Computed values

The point defect Nᵢ in CaYAl in P6₃/mmc, no. 194 was studied in r2SCAN, where its N–host binding energy for a single guest atom equals 2.64 eV, its ΔV_rel(N_i) equals 12.7 Å³ and its M_tot(host cell + one N atom) − M_tot(host cell) equals 0.00 Bohr magnetons.
The point defect Nᵢ in Ti₃Si₂ in P4/mbm, no. 127 was studied in r2SCAN, where its N–host binding energy for a single guest atom equals 2.75 eV, its ΔV_rel(N_i) equals 2.6 Å³ and its M_tot(host cell + one N atom) − M_tot(host cell) equals 0.00 Bohr magnetons.
Within r2SCAN, the point defect Nᵢ in Pr₁₂Ni₅Tl in Immm, no. 71 (remark: in a cell of 18 atoms) is found to have a N–host binding energy for a single guest atom of 2.87 eV and a ΔV_rel(N_i) of -0.1 Å³.
Within r2SCAN, the point defect Nᵢ in Y₁₀AlGe₅ in Amm2, no. 38 is found to have a N–host binding energy for a single guest atom of 3.51 eV, a ΔV_rel(N_i) of -6.1 Å³ and a M_tot(host cell + one N atom) − M_tot(host cell) of 0.00 Bohr magnetons.
The point defect Nᵢ in Zr₂Ga₃ in Fdd2, no. 43 was studied in r2SCAN (remark: in a cell of 20 atoms), where its N–host binding energy for a single guest atom equals 0.52 eV and its ΔV_rel(N_i) equals 11.3 Å³.
Within r2SCAN, interstitial N in La2Sc3RuSn2 in P4/mmm is found to have a N–host binding energy for a single guest atom of 4.33 eV, a ΔV_rel(N_i) of -2.1 Å³ and a M_tot(host cell + one N atom) − M_tot(host cell) of -1.58 Bohr magnetons.